Relaxed structures from a DFT study of Mg on Hf's site next to W on Hf's site in HfZrO4 (Pc); polar orthorhombic phase, Hf and Zr in alternate (001) planes

They can include metastable forms, forms that only their symmetry keeps from distorting, and reference structures, such as a clean host or a free molecule. Many lattices were held, and may come from another functional. Learned potentials proposed many of the starting structures, and made any amorphous part.

A supercell with the defect (22 Hf, 1 Mg, 96 O, 1 W and 24 Zr atoms, charge -2, net moment 2 μB), relaxed in HSE06:
144
Lattice="-5.2731 -10.1022 5.0861 -5.25 5.0511 -10.1482 5.2808 -5.0511 -10.1641" pbc="T T T"
Zr -0.128 -1.123 -17.837
O -1.406 -4.878 -16.489
O -1.379 0.194 -16.507
O -0.718 -2.204 -15.999
Hf -2.448 -6.25 -15.23
Hf 0.192 -3.86 -15.235
Hf -2.418 -1.168 -15.238
Mg -5.033 -8.852 -15.129
O -3.808 -5.225 -13.965
O -1.17 -4.864 -13.961
O -3.8 -0.177 -13.966
O -1.172 0.175 -13.975
O -1.907 -7.232 -13.428
O -4.543 -2.871 -13.42
O 0.707 -2.869 -13.437
O -1.914 -2.182 -13.442
O -4.527 -7.909 -13.296
Zr -2.804 -8.919 -12.692
Zr -5.402 -6.255 -12.673
Zr -0.138 -6.237 -12.687
Zr -2.769 -3.869 -12.69
Zr 2.505 -3.892 -12.67
Zr -0.134 -1.187 -12.689
Zr -2.785 1.194 -12.676
O 3.768 -5.002 -11.473
O -4.041 -10.29 -11.399
O -1.403 -9.92 -11.406
O -4.028 -5.236 -11.399
O 1.215 -5.242 -11.409
O -1.404 -4.87 -11.408
O -4.04 -0.186 -11.406
O -1.405 0.175 -11.418
O -0.715 -7.245 -10.863
O -3.344 -2.855 -10.876
O 1.898 -2.859 -10.881
O -5.972 -2.205 -10.866
O -0.719 -2.205 -10.884
O -3.345 2.177 -10.851
O -3.323 -7.925 -10.815
O -5.965 -7.232 -10.831
Hf 0.19 -3.889 -10.16
Hf -2.444 -1.176 -10.152
Hf -2.433 -11.278 -10.143
Hf -5.067 -8.921 -10.144
Hf 0.196 -8.921 -10.13
Hf -2.439 -6.233 -10.14
W 2.854 -6.203 -10.125
Hf -5.081 -3.884 -10.138
Hf -5.082 1.179 -10.134
O -3.818 -10.283 -8.883
O -1.182 -9.94 -8.872
O 1.42 -5.276 -8.911
O -3.816 -5.233 -8.877
O -6.443 -4.886 -8.876
O -1.193 -4.871 -8.883
O 4.013 -4.86 -8.93
O -3.815 -0.183 -8.881
O -6.441 0.173 -8.872
O -1.183 0.175 -8.901
O -1.933 -12.299 -8.361
O 3.346 -7.231 -8.443
O 0.715 -2.89 -8.363
O -1.916 -2.183 -8.36
O -4.56 -7.928 -8.326
O 0.698 -7.934 -8.319
O -7.193 -7.23 -8.33
O -1.921 -7.227 -8.333
O -4.546 -2.873 -8.347
O -7.171 -2.192 -8.346
O -4.564 2.184 -8.345
Zr 2.5 -3.89 -7.66
Zr -2.777 -8.925 -7.606
Zr 2.487 -8.913 -7.615
Zr -5.419 -6.236 -7.592
Zr -0.147 -6.234 -7.604
Zr -2.777 -3.865 -7.605
Zr -5.416 -1.193 -7.594
Zr -0.139 -1.189 -7.629
Zr -2.788 1.201 -7.608
Zr -0.163 -11.342 -7.545
Zr -8.091 -3.867 -7.55
O -4.043 -10.279 -6.335
O 1.217 -10.254 -6.338
O -1.415 -9.891 -6.32
O -9.251 -5.292 -6.348
O -4.031 -5.231 -6.32
O 1.234 -5.221 -6.346
O -6.649 -4.851 -6.317
O -1.404 -4.862 -6.326
O -4.049 -0.17 -6.327
O -1.405 0.177 -6.349
O -0.76 -12.292 -5.829
O -3.349 -7.895 -5.79
O 1.913 -7.886 -5.808
O -5.996 -7.248 -5.794
O -0.712 -7.234 -5.783
O 1.927 -2.855 -5.797
O -8.606 -2.81 -5.838
O -3.349 -2.843 -5.809
O -5.961 -2.189 -5.777
O -0.71 -2.198 -5.822
O -3.349 2.196 -5.792
Hf -2.412 -11.31 -5.075
Hf -5.08 -8.917 -5.071
Hf 0.181 -8.922 -5.074
Hf -7.752 -6.193 -5.072
Hf -2.445 -6.217 -5.056
Hf -5.076 -3.874 -5.058
Hf 0.197 -3.858 -5.065
Hf -2.439 -1.173 -5.071
O -3.833 -10.282 -3.816
O -1.19 -9.922 -3.811
O -9.086 -5.255 -3.768
O -3.813 -5.212 -3.791
O -6.46 -4.871 -3.805
O -1.176 -4.883 -3.806
O -3.819 -0.182 -3.806
O -1.185 0.186 -3.821
O -4.56 -7.913 -3.278
O -7.193 -7.233 -3.26
O -1.925 -7.238 -3.272
O -4.559 -2.865 -3.263
O 0.703 -2.867 -3.262
O -1.918 -2.206 -3.325
O -1.945 -12.262 -3.246
Zr -2.787 -8.93 -2.543
Zr -5.428 -6.227 -2.521
Zr -0.157 -6.239 -2.529
Zr -2.779 -3.827 -2.49
Zr -0.154 -1.15 -2.484
O -4.047 -10.285 -1.268
O -1.423 -9.911 -1.245
O -4.06 -5.217 -1.237
O -1.425 -4.891 -1.247
O -3.362 -7.897 -0.744
O -5.996 -7.255 -0.729
O -3.371 -2.827 -0.696
O -0.76 -2.233 -0.731
Hf -2.459 -11.276 0.016
Hf -5.084 -8.929 -0.001
Hf -2.462 -6.24 0.025
O -3.842 -10.267 1.249
O -3.805 -5.212 1.276
O -4.561 -7.904 1.761
